[ωB97X] CsKMg2SbAs (Imm2): enthalpy of mixing ΔH_mix from the P4mm end members CsKMg2Sb2 and CsKMg2As2 = 9.841 meV atom⁻¹